CaFe2AsN in Cmcm, orthorhombic
functional: r²SCAN
nearest-neighbour Fe–N distance: 1.82 Å
nearest-neighbour Fe–As distance: 2.43 Å
nearest-neighbour Ca–N distance: 2.59 Å

PrRh2Si2 in I4/mmm, tetragonal
functional: r²SCAN
Vzz(Rh): -2.66 ×10²¹ V/m²
rhodium electric field gradient (EFG) asymmetry parameter: 0.00
Vzz(Si): 1.78 ×10²¹ V/m²
silicon electric field gradient (EFG) asymmetry parameter: 0.00

Rb2PtCl2F4 in I4/mmm, tetragonal
functional: HSE
theoretical energy gap: 3.49 eV

(NH4)2Zn2P6O18·8H2O in P-1, triclinic
functional: r2SCAN+rVV10
second-order elastic constant C45: 3.9 GPa
second-order elastic constant C46: 0.6 GPa
second-order elastic constant C56: -1.8 GPa

LaY5Al4 in P4/mmm, tetragonal
functional: r²SCAN
interband contribution to ε2 at 0.5 eV: 42
interband contribution to ε2 at 0.75 eV: 32
interband contribution to ε2 at 1 eV: 32
interband contribution to ε2 at 1.25 eV: 33
interband contribution to ε2 at 1.5 eV: 35
interband contribution to ε2 at 2 eV: 27

ZrTiPd14 in P4/mmm, tetragonal
functional: r²SCAN
average Zr Bader charge: 1.83 e
average Ti Bader charge: 1.62 e
average Pd Bader charge: -0.25 e

Tl3AmSe3 in P2_1/m, monoclinic
functional: r2SCAN+rVV10
m(Am): 6.00 μB

PdSi4P4 in P1
functional: r²SCAN
volume-normalized absorption cross section of a small nanosphere in water (400–700 nm): 7.9 μm²/μm³
volume-normalized absorption cross section of a small nanosphere in water (700–1350 nm): 2.6 μm²/μm³